{"formula": "amorphous multicomponent oxide with In, Ga and Zn cations in a mole ratio of 2:3:1", "case": "O atom (of a hydroxyl; neighbours In at 2.14 Å (which has 5 O), In at 2.37 Å (6 O), In at 2.43 Å (5 O); H at 0.986 Å; 0.99 Å from the defect) at interstitial H (charge +1; as a hydroxyl; nearest metals In at 2.5 Å, In at 2.6 Å, In at 2.8 Å, In at 2.9 Å and Ga at 3.1 Å)", "xc": "HSE06 ΔSCF on r²SCAN geometries", "remark": "a learned potential made the glass; without the cell's charged background, about 0.2 eV higher per unit of positive charge", "O 1s BE shift vs. mean O BE of the defect-free film [eV]": 1.48}
{"formula": "amorphous Ga-Zn-O with Ga:Zn = 1:2", "case": "Zn atom (bonded to 5 O at 1.97 to 2.17 Å), defect-free, quenched sample 3", "xc": "LAK on r²SCAN geometries", "remark": "such values missed their lab check; a learned potential made the glass", "⁶⁷Zn NMR quadrupolar coupling parameter C_Q [MHz]": 28.7}
{"formula": "Rh(111) surface step N2H4(a) → NH2NH(a) + H(a) (1.9 MeCp/nm² preadsorbed)", "case": "1.57 nm² cell", "xc": "r²SCAN+rVV10//rev-vdW-DF2", "remark": "the same calculation in rev-vdW-DF2 missed its lab check on clean surfaces' barriers; the slab's lower magnetic state isn't used", "activation energy from the adsorbed reactant [eV]": 0.74, "E_a of the reverse step, with the products adsorbed apart as the reference [eV]": 1.27}
{"formula": "clean (10-10)-oriented slab of wurtzite ZnO", "case": "ligand transfer O* + WOF4 → O-WOF3* + F*, which hands F to a top Zn atom (originally bonded to 3 O), 1.34 nm² cell", "xc": "transition-state theory on RPBE//r²SCAN+rVV10", "remark": "not checked against measurements; a higher saddle may lie on the way", "log10 of the rate constant (s⁻¹) from the adsorbed state at 150 °C": 7.2, "log10 of the rate constant (s⁻¹) from the adsorbed state at 250 °C": 8.3, "log10 of the rate constant (s⁻¹) from the adsorbed state at 350 °C": 9.0}
{"formula": "SnO2(110) (rutile, fluorinated, F coverage 9.3 nm⁻²)", "case": "reaction Sn* + 4 F* + 2 Hdmae(g) → Sn vacancy + SnF2(dmae)2(g) + 2 HF(g) (dmae = 2-dimethylaminoethoxide) at a top Sn atom (originally bonded to 5 O and 1 F), 1.29 nm² cell", "xc": "rev-vdW-DF2//r²SCAN+rVV10", "remark": "r2SCAN+rVV10 missed its lab check on which materials etch; sensitive to the slab's thickness", "overall reaction energy, normalised to the number of atoms removed [eV]": 3.55}
{"formula": "amorphous In-Ga-Zn oxide (In:Ga:Zn = 1:3:2)", "case": "Zn atom (bonded to 4 O at 1.87 to 2.10 Å), defect-free, quenched sample 6", "xc": "LAK on r²SCAN geometries", "remark": "such values missed their lab check; a learned potential made the glass", "⁶⁷Zn NMR quadrupolar coupling parameter C_Q [MHz]": -26.5}
{"formula": "H_O (one H on an O site) in amorphous In-W-Zn oxide with In:W:Zn = 3:1:2", "case": "mean over sites, Fermi level at the conduction band minimum, against ½O2 and ½H2", "xc": "DD-PBE0", "remark": "a learned potential made the glass; not checked against measurements; single trapped electrons weren't searched, and may be lower in hybrids; at some sites another trap is over 1 eV lower", "E^f (q = -1) [eV]": 3.31}
{"formula": "(-111)-oriented β-ZrF4 surface", "case": "ligand transfer F* + Hhfac → hfac* + HF, which hands hfac to a top Zr atom (originally bonded to 6 F), 1.80 nm² cell", "xc": "ωB97M-V//r²SCAN+rVV10", "remark": "not checked against measurements", "adsorption energy of the unreacted molecule (negative = exothermic) [eV]": -1.06, "E_rxn, isolated reactants to isolated products [eV]": -0.18, "energy change from the separated reactants to the products as adsorbed, desorption not included [eV]": -0.31, "desorption energy of the volatile product [eV]": 0.12}
{"formula": "Si4O5N2/Si(001)", "case": "Si atom (bonded to 3 O at 1.64 to 1.66 Å and 1 Si at 2.48 Å; 1.3 Å from the defect's centre; 4.2 Å into the amorphous Si4O5N2 from the interface) at an O vacancy (charge 0; 4.2 Å into the amorphous Si4O5N2 from the interface) in a stack", "xc": "PBEsol ΔSCF on HSE06 geometries", "remark": "atoms' shifts narrowly missed their lab check; one small model of the interface; the frozen core made Si's shifts 12% too large in test molecules", "Si 2p binding energy shift with respect to the same atom without the defect [eV]": -0.56, "initial-state part of the defect-induced Si 2p BE shift (same atom, with vs. without the defect) [eV]": 0.02, "final-state (screening) contribution to the Si 2p binding energy shift relative to the same atom in the defect-free structure [eV]": -0.58}
{"formula": "zinc-blende InP", "case": "In-on-P antisite, charge +3, spin 1/2, about Cs symmetry, nucleus: In with 4 P at 2.54 to 2.57 Å, 6.52 Å from the atom with the most spin, mean of 2 alike", "xc": "r²SCAN on HSE06 geometries", "remark": "this charge is never the stable one; the isotropic part lacks core polarization; in a test radical the isotropic part was over 25% off the all-electron value", "isotropic hyperfine coupling constant a_iso for ¹¹⁵In [MHz]": 17.1, "axial hyperfine parameter b for indium-115 (with A∥ = a + 2b) [MHz]": 4.52}
{"formula": "gas-phase abstraction from Al(CH3)2Cl by atomic fluorine to form Al(CH2)(CH3)Cl and HF", "xc": "ωB97X-D3(BJ)", "first reactant's reacting C–H bond length [Å]": 1.10, "MBO of the reacting C–H bond in reactant 1": 0.93, "Hirshfeld partial charge on the Al atom of the first reactant [e]": 0.58, "Hirshfeld atomic charge of the carbon at the reaction centre in the first reactant [e]": -0.31}
{"formula": "third transition state in the aqueous oxidation of the Si-Si bond of Si(AsH2)(SiH3)(OH)-SiH3 (a cluster model of silicon with arsenic) by H2O2", "case": "3 further explicit waters, etchant at 1 mol/L, multistep oxidation; at this point: Si-O forms, Si-Si breaks, O-O breaks and 3 H transfers", "xc": "ωB97M-V/SMD//B3LYP-D4", "Wiberg index of the scissile Si–Si bond to the leaving group": 0.70, "IAO net charge q(Si) of the central atom [e]": 0.80, "leaving Si atom charge (IAO) [e]": 0.29}